Relaxed structures from a DFT study of the aqueous cleavage of the Si-C bond of SiF3-CF3 (a cluster model of a low-k film, as made or after a plasma) by HF2⁻; 3 further explicit waters

They can include metastable forms and fragments. Learned potentials proposed many of the starting structures.

The reactants' complex (1 C, 8 F, 7 H, 3 O and 1 Si atoms, charge -1, singlet), relaxed in B3LYP-D4 in a continuum of water:
20
pbc="F F F"
F -1.319 0.728 1.837
Si -1.163 -0.829 2.004
F -2.113 -1.327 3.16
F 0.326 -1.189 2.368
C -1.665 -1.71 0.38
F -0.895 -1.336 -0.658
F -2.947 -1.437 0.057
F -1.556 -3.05 0.504
F -2.264 1.839 -1.209
F 0.069 1.874 -1.219
O 2.509 -0.859 -0.147
O 1.673 1.639 0.867
O 1.277 -0.056 -2.566
H 1.014 1.772 0.138
H 2.263 -0.048 0.348
H 2.141 -0.685 -1.041
H 1.177 1.767 1.688
H -1.237 1.85 -1.205
H 0.815 0.699 -2.119
H 1.894 0.358 -3.187

The products' complex (1 C, 8 F, 7 H, 3 O and 1 Si atoms, charge -1, singlet), relaxed in B3LYP-D4 in a continuum of water:
20
pbc="F F F"
F -0.631 2.552 0.142
Si 0.144 1.698 -1.081
F 0.767 0.652 -2.259
F 1.414 2.783 -1.21
C 1.355 -2.15 -0.743
F 1.55 -3.175 -1.598
F 0.272 -2.444 0.002
F 2.417 -2.105 0.085
F 0.99 0.793 0.108
F -0.759 2.498 -2.257
O -1.296 0.448 -0.927
O 0.265 0.127 2.62
O -2.144 -0.233 1.425
H 0.639 0.371 1.745
H -1.16 -0.38 -1.414
H -2.79 0.396 1.781
H -1.336 -0.135 1.992
H -1.636 0.203 0.002
H 1.226 -1.202 -1.278
H 0.713 -0.697 2.867

An intermediate (1 C, 8 F, 7 H, 3 O and 1 Si atoms, charge -1, singlet), relaxed in B3LYP-D4 in a continuum of water:
20
pbc="F F F"
F 2.395 1.736 -0.355
Si 1.2 0.618 -0.775
F 0.218 1.188 0.523
F 1.873 -0.554 0.285
C 0.285 1.903 -2.006
F -1.027 2.159 -1.68
F 0.857 3.15 -2.086
F 0.222 1.481 -3.312
F -0.056 -0.529 -1.201
F 2.149 0.031 -2.048
O 0.712 -2.57 1.643
O -1.442 -1.791 0.536
O -1.976 0.347 1.812
H -2.776 0.816 1.528
H -0.652 -2.191 1.07
H 1.243 -1.849 1.232
H -0.979 -1.345 -0.238
H -1.783 -0.993 1.096
H 0.763 -2.42 2.6
H -1.224 0.812 1.376

An intermediate (1 C, 8 F, 7 H, 3 O and 1 Si atoms, charge -1, singlet), relaxed in B3LYP-D4 in a continuum of water:
20
pbc="F F F"
F 0.79 -0.568 1.28
Si 0.329 -1.858 0.393
F -0.698 -1.675 -0.873
F 0.865 -3.348 0.787
C -1.226 -2.099 1.579
F -0.893 -2.308 2.89
F -2.066 -1.018 1.592
F -2.016 -3.162 1.239
F 1.64 -1.633 -0.635
F 2.035 2.461 0.054
O -0.699 2.481 0.621
O 1.664 0.943 -1.78
O -1.028 1.138 -1.771
H 1.825 0.03 -1.47
H -1.051 3.384 0.644
H 0.271 2.588 0.537
H 0.673 0.997 -1.893
H 1.913 1.801 -0.73
H -1.039 1.617 -0.907
H -1.29 0.228 -1.556

An intermediate (1 C, 8 F, 7 H, 3 O and 1 Si atoms, charge -1, singlet), relaxed in B3LYP-D4 in a continuum of water:
20
pbc="F F F"
F 0.282 -0.954 -0.719
Si -0.899 -1.028 0.485
F -0.67 -2.664 0.783
F -2.1 -0.882 1.658
C -2.238 -1.427 -0.942
F -2.382 -0.45 -1.896
F -3.515 -1.663 -0.503
F -1.917 -2.55 -1.667
F 0.284 -0.607 1.657
F 3.015 1.725 -0.341
O -1.177 0.828 0.188
O 2.848 -0.154 1.16
O 0.477 2.292 -1.155
H 2.953 0.936 0.31
H 3.253 0.036 2.021
H -1.435 1.338 0.972
H 1.894 -0.343 1.345
H 1.41 2.1 -0.912
H -0.497 1.373 -0.341
H 0.415 2.094 -2.102

An intermediate (1 C, 8 F, 7 H, 3 O and 1 Si atoms, charge -1, singlet), relaxed in B3LYP-D4 in a continuum of water:
20
pbc="F F F"
F 1.329 3.475 -0.343
Si 0.437 2.34 -1.17
F 0.083 3.411 -2.336
F -0.473 1.163 -2.025
C -1.766 -0.845 2.057
F -2.238 -1.521 0.845
F -2.292 -1.695 3.027
F -2.653 0.229 2.101
F 1.752 1.385 -1.327
F -0.559 2.144 0.096
O 1.774 -1.362 -0.528
O 1.01 -0.352 2.147
O -0.64 -1.308 -1.243
H -0.7 -0.369 -1.576
H 0.352 -1.422 -0.934
H 2.338 -2.078 -0.863
H 1.357 -0.748 1.329
H 2.118 -0.535 -0.912
H -1.233 -1.386 -0.447
H 0.003 -0.526 2.103

An intermediate (1 C, 8 F, 7 H, 3 O and 1 Si atoms, charge -1, singlet), relaxed in B3LYP-D4 in a continuum of water:
20
pbc="F F F"
F -2.614 1.677 -1.084
Si -1.084 1.519 -0.549
F -1.581 1.705 1.037
F -0.525 1.297 -2.116
C 0.015 3.132 -0.455
F 1.341 2.827 -0.579
F -0.085 3.862 0.683
F -0.265 3.998 -1.47
F 0.924 -3.197 1.963
F 1.774 -3.4 -0.146
O 0.802 -1.519 -1.662
O -0.444 0 -0.139
O -0.516 -1.034 2.122
H 1.355 -3.307 0.911
H 0.21 -1.933 -2.311
H 1.173 -2.264 -1.114
H -0.484 -0.414 0.84
H 0.072 -0.635 -0.818
H 0.044 -1.859 2.1
H -0.111 -0.453 2.786
